Formula; Symmetry; Theory; Remark; ΔHf [eV per atom]
YAu4Zn3; #166; r²SCAN; doubtful: it includes the strain energy of another functional's geometry; -0.46
potassium cyanamide (K2CN2); #12; PBEsol+D3(BJ); doubtful: it includes the strain energy of another functional's geometry; -0.60
Cs2KHSe2O8; #12; MACE-MPA-0 (machine-learned potential); -; -1.43
In5Sb3S3; #25; r²SCAN; -; -0.40